AcAgOSe [P4/nmm] | DFT-LDA | calculated band gap 0.98 eV
tetragonal magnesium copper aluminum selenide (Mg$_2$CuAlSe$_4$) [I-42m], +3% (100) biaxial strain | r²SCAN+D4+SOC | calculated band gap 1.87 eV